Computed values

Q: What does HSE06@PBE give for the (010) surface of GaAl₃PAs₃ (Cm) (d_slab = 8.0 Å)?
A: The ionization potential is 5.76 eV.

Q: What does DFT-LDA give for a nanosheet of rhombohedral BN (2 ML) (remark: doubtful)?
A: The ionization potential is 6.27 eV.

Q: What does DFT (PBE) give for the (001) surface of KNa2SbS4 (I-42m) (11.7 Å film)?
A: The ionization potential is 6.17 eV.

Q: What does hybrid DFT (HSE06) give for a sheet of PbO?
A: The ionization potential is 5.15 eV.

Q: What does DFT (PBE) give for the (100) surface of BiSi₂NbO₈ (I4̄m2) (d_slab = 6.9 Å)?
A: The ionization potential is 6.62 eV.

Experiment gives Bi2Te3 (R-3m) an ionisation energy of 5.3 eV (photoemission threshold).
Task: estimate the HSE06@PBE result for a nanosheet of rhombohedral Bi₂Te₃ (R3̄m) (2 ML).
Answer: ionization potential 5.26 eV

Task: estimate the HSEsol result for the (110) surface of LiAgF₂ (Pmn2₁) (d_slab = 8.5 Å).
Answer: ionization potential 7.78 eV

Task: estimate the rev-vdW-DF2 result for the (112̄0) surface of Cs₆O₂ICl (P6̄m2) (d_slab = 16.2 Å).
Answer: ionization potential 2.61 eV